Simulation summary

HISS predicts that Be2Mg2STe3 [Pmm2] has a transverse sound velocity v_t of the polycrystalline aggregate of 2.447 km s⁻¹ and a Debye temperature Θ_D from the average sound velocity of 278.9 K.
SevenNet-l3i5 (machine-learned potential) gives CaPt₂SiGe [I4mm, no. 107] a B_0 of 95 GPa.
DFT-PBEsol predicts that ditungsten nitride [Pnnm, no. 58] (lattice fixed to that of Nb₂N) has a DOS within ~0.2 eV of E_F of 0.560 states/eV per atom, a Drude plasma energy ħω_p averaged over directions of 5.071 eV and a mean ρ_0 × λ over crystal directions of 9.759 10⁻¹⁶ Ω m².
DFT-PBEsol predicts that Cu₂ZnSnS₂Te₂ [Fmm2, no. 42] (pressure: 8 GPa) has a volume per atom of 21.2 A^3/atom.
DFT (r2SCAN) gives B2ClBr5 [Pm] (remark: doubtful: it includes the strain energy of another functional's geometry) a ΔH_f of -0.79 eV atom⁻¹.
DFT (r2SCAN) predicts that ZrTiAs2 [R-3m] has a lattice parameter along the a axis of 3.768 Å, a unit-cell edge length c of 18.37 Å, a ρ_calc of 6.373 g/cm³ and a mean nearest-neighbor separation of 2.633 Å.
WC gives La₆BiPSe₄ [C2/m, no. 12] a DOS within ~0.4 eV of E_F of 0.513 states/eV per atom.
DFT-PBEsol gives Ti₂N₂S [P3̄m1, no. 164] a ΔH_f of -1.52 eV atom⁻¹.
DFT-PBEsol gives NaLi₂N₉ [C2/m, no. 12] a static dielectric constant ε_0 of 8.9.
DFT (r2SCAN) predicts that Ga₄PAsSb₂ [Pmm2, no. 25] has a frequency of the lowest Γ-point optical mode (negative values denote imaginary frequencies) of 52.95 1/cm.
DFT-PBEsol predicts that Zn₂Hg₄STe₅ [P3m1, no. 156] has a volume per atom of 30.6 A^3/atom.
DFT (LDA) predicts that Ba₂CdWO₆ [I4/m, no. 87] (remark: doubtful) has a hole effective mass (harmonic mean over directions) of 0.802 m_0.
SevenNet-l3i5 (machine-learned potential) predicts that Cs₃RbAu₂P₂ [Pm, no. 6] (remark: without LO-TO splitting) has a top zone-centre optical mode of 290 1/cm.
MACE-MPA-0+D3(BJ) (machine-learned potential) predicts that BeCd3Te3Se [R3m] has a ΔH_f of -0.36 eV atom⁻¹.
MS1 gives Si2CSn [Fmm2] (+3.6% biaxial strain in the (001) plane) a volume per atom of 19.7 A^3/atom.
DFT (r2SCAN) gives Na5PS [P4/mmm] a volume per atom of 21.7 A^3/atom.